Computed values

Cu(hfac) adsorbed on Al-terminated θ-CuAl2(001), hfac: hexafluoroacetylacetonate by rev-vdW-DF2 -> shortest interfacial Cu–Al bond, adsorbate Cu to surface Al 2.30 Å, shortest bond between an Cu atom of the adsorbate and an Cu atom of the surface 2.79 Å, shortest interfacial O–Al bond, adsorbate O to surface Al 1.84 Å, shortest interfacial C–Al bond, adsorbate C to surface Al 2.09 Å, max. Cu-C bond length (adsorbate) 2.33 Å, max. O-C bond length (adsorbate) 1.50 Å